Calculated properties

We ran r2SCAN on B1-phase Al₀.₆₇Sc₀.₃₃N with In occupying 16.7% of cation sites (cell and ions relaxed to zero stress, single Al₂₄Sc₁₆In₈N₄₈ SQS cell) (remark: the same calculation in r2SCAN+rVV10 missed its lab check) and found that its energy relative to the wurtzite phase is 214.0 meV per formula unit. When Ca_i in amorphous InGaZnO₄ (charge +2, Fermi level at the gap centre, ⟨lowest-energy site⟩ averaged over the simulation cells) is calculated with DD-PBE0 on r²SCAN geometries (remark: not checked against measurements; a learned potential made the glass), the solution energy (against a free Ca atom) is -8.22 eV.